First-principles data

Q: What does r2SCAN + Boltzmann transport with a constant mean free path give for monoclinic La3Cd2As6 in C2/m, no. 12 (r2SCAN-relaxed structure, b < c < a) (remark: not checked against measurements)?
A: The [ρ(B) − ρ(0)]/ρ(0) (orbital, B ⊥ J, mean of three axes, Bλ = 100 T nm) is 4.6 %, the [ρ(B) − ρ(0)]/ρ(0) (orbital, B ⊥ J, mean of three axes, Bλ = 1000 T nm) is 130 %, the ordinary (orbital) longitudinal magnetoresistance averaged over three axes at a field–mean-free-path product of 100 T nm is 4.3 % and the ordinary (orbital) longitudinal magnetoresistance averaged over three axes at a field–mean-free-path product of 1000 T nm is 85 %.